O on N's site with added H near the interface of pseudomorphic Al0.25Ga0.75N on GaN(0001) (4.2 Å into the GaN from interface 1, the Ga face, (0001), of GaN against Al0.25Ga0.75N) was studied in TASK (remark: one site in one model; the passivant doesn't stay bonded at the defect; the same calculation in HSE06 missed its lab check), where its +2/0 trap level above the GaN valence band edge equals 1.92 eV.
a Ga-site vacancy with H added, near the interface of Al$_{2}$SiO$_{5}$ on GaN(0001) (3.5 Å into the GaN from interface 1, the Ga face, (0001), of GaN against Al2SiO5) was studied in r²SCAN (remark: one site in one model; a metastable level in HSE06; a broken-symmetry spin state; the same calculation in HSE06 missed its lab check), where its +1/0 trap level above the GaN valence band edge equals 0.11 eV.
an N vacancy near the interface of Si3N4 on GaN(1-100) (4.4 Å into the GaN from interface 2, at a site bonded to 4 Ga) was studied in r²SCAN (remark: one site in one model; the same calculation in HSE06 missed its lab check), where its +1/0 trap level above the GaN valence band edge equals 2.34 eV.
Within HSE06, interstitial O near the HfO$_{2}$/GaN(0001) interface (4.4 Å into the amorphous HfO2 from interface 2, the N face, (000-1), of GaN against HfO2, bonded to 3 Hf + 1 O at charge 0, bonded to 4 Hf at charge -2) (remark: one site in one model; a metastable level; not converged with the cell's size; this method missed its lab check) is found to have a -1/-2 trap level above the GaN valence band edge of 0.63 eV, a (-1/-2) charge transition level below the CBM of GaN of 2.58 eV, a defect level (-1/-2) above E$_{V}$ of a-HfO$_{2}$ of 1.53 eV and a CTL (-1/-2) depth below the a-HfO$_{2}$ CBM of 4.02 eV.
C replacing N near the interface between an Al$_{2}$O$_{3}$ overlayer and GaN(0001) (1.5 Å into the GaN from interface 1, the Ga face, (0001), of GaN against Al2O3) was studied in r²SCAN (remark: one site in one model; a metastable level in HSE06; the same calculation in HSE06 missed its lab check), where its 0/-1 trap level above the GaN valence band edge equals 0.40 eV.
an N vacancy plus H close to the interface between SiO$_{2}$ and a polar face of GaN (5.9 Å into the GaN from interface 2, the N face, (000-1), of GaN against SiO2) was studied in TASK (remark: one site in one model; a metastable level in HSE06; the passivant doesn't stay bonded at the defect; the same calculation in HSE06 missed its lab check), where its +2/+1 trap level above the GaN valence band edge equals 2.10 eV.
a Ga vacancy near the interface of pseudomorphic Al0.5Ga0.5N on GaN(0001) (6.2 Å into the GaN from interface 1, the Ga face, (0001), of GaN against Al0.5Ga0.5N, at a site bonded to 4 N) was studied in HSE06 (remark: one site in one model; a metastable level; the defect moves or rebonds away from this site; this method missed its lab check), where its +3/+2 trap level above the GaN valence band edge equals 0.92 eV, its (+3/+2) charge transition level below the CBM of GaN equals 2.29 eV, its +3/+2 trap level above the Al$_{0.5}$Ga$_{0.5}$N valence band edge equals 1.39 eV and its (+3/+2) charge transition level below the CBM of Al$_{0.5}$Ga$_{0.5}$N equals 2.76 eV.